Crystal & System & Functional & Remark & Shortest S-O bond distance [Å] & Length of the longest sulfur–oxygen bond [Å] & Bond length d(S-C) [Å] & H···A contact length of the accepted hydrogen bond (D = O) [Å] & Δz above the uppermost heavy atom of the adsorbate-free surface [Å] \\
\hline
Si(100)-(2×1), with one OH and one H on each dimer, and every OH on the same side of the row & S atom (in a molecule with no bond to the surface; bonded to 3 O and C; accepting an H bond from O) of intact adsorbed MeSO3H, coverage 0.85 per nm² & r²SCAN+rVV10 & the surface is metastable, as it has a lower form; at best metastable, as a reacted form is lower & 1.44 & 1.54 & 1.76 & 2.55 & 1.9 \\